First-principles data

With DFT (r2SCAN), we obtain for orthorhombic Gd3Si2O8Br (space group Pnma) an energy of formation of -3.39 eV/atom.
Calculations on tetragonal CePt3B (space group P4mm) with DFT (r2SCAN) yield an energy of formation of -0.97 eV/atom.
Calculations on cubic ZrMnPd6 (space group Fm-3m) with DFT (r2SCAN) yield an energy of formation of -0.60 eV/atom.
Measurements on Ca2FeAlO5 (Ima2) find a formation enthalpy of -5080 kJ/mol for Ca4Al2Fe2O10 (298 K). Calculations on Ca2FeAlO5 (space group Ima2) with r²SCAN+U yield an energy of formation of -2.92 eV/atom.
In the lab, AlAs (F-43m) shows a formation enthalpy of -116.3 kJ/mol (298.15 K). With DFT (r2SCAN), we obtain for zinc-blende AlAs (space group F-43m) an energy of formation of -0.63 eV/atom.
With r²SCANh, we obtain for MgGa2SnN4 (space group Pc) an energy of formation of -0.57 eV/atom.
With r²SCAN+rVV10, we obtain for tetragonal PrCuAs2 (space group P4/nmm) an energy of formation of -0.96 eV/atom.
With DFT (r2SCAN), we obtain for orthorhombic AlTi2O5 (space group Cmcm) an energy of formation of -3.27 eV/atom.